Simulation summary

DD-PBE0 on HSE06 geometries gives interstitial Fe in Ge (at the measured lattice, charge +1, spin 3/2, about C3v symmetry, nucleus: Ge with 4 Ge at 2.43 to 2.44 Å, 4.99 Å from the atom with the most spin) (remark: the isotropic part lacks core polarization) a ⁷³Ge isotropic HF parameter a of -1.81 MHz and a ⁷³Ge dipolar hyperfine constant T (A∥ = a_iso + 2T) of -0.57 MHz.